Simulation summary

Task: estimate the r²SCAN result for Ba12TiO8(O2)6 (space group I4/mmm).
Answer: crystal density 5.74 g/cm³ and atomization energy per atom 5.09 eV per atom

Q: What does r²SCAN give for PbHfS3 (space group Pnma)?
A: The net magnetization is 0.00 Bohr magnetons per atom.

Task: estimate the r²SCAN result for the (221) surface of Sc7HfAg4Ga4 (space group P-43m).
Answer: surface energy γ 1.48 J/m2

Task: estimate the r2SCAN+rVV10 result for Ta28HgTe4Se4 (space group P-42m).
Answer: crystal density 13.08 g/cm³, energy above the convex hull of competing phases 23 meV/atom, atomization energy per atom 7.14 eV per atom and density of states at the Fermi level 0.64 per eV per atom

Q: What does vdW-DF-cx give for ordered W0.5Mo0.5Te2 (space group Cm)?
A: The ΔE_f is -0.16 eV per atom.

Task: estimate the r²SCAN result for TaV2C2 (space group R-3m).
Answer: calculated bandgap 0.00 eV

Task: estimate the r²SCAN result for a (10-11) slab of LiYTe2 (space group P-3m1).
Answer: surface energy γ 0.44 J/m2

Task: estimate the r2SCAN+rVV10 result for Ac4Si3 (space group I-43d).
Answer: volume per atom 32.6 Å³/atom